According to HSE06 on r2SCAN geometries, an In atom (bonded to 5 O; to 4 O without the defect; 2.79 Å from the defect) at interstitial H (charge -1; as a hydroxyl; nearest metals Ga at 2.5 Å, Zn at 2.6 Å, Ga at 2.6 Å, In at 2.8 Å and Ga at 3.0 Å) in amorphous phase of InGaZnO4 (270 K/ps quench) (remark: such values missed their lab check, which had only other elements; a learned potential made the glass; metals trap two of the electrons, and in HSE06 such forms are almost never as stable as charge +1; includes a lasting rearrangement of the glass) has a ¹¹⁵In quadrupolar coupling constant C_Q of 323 MHz.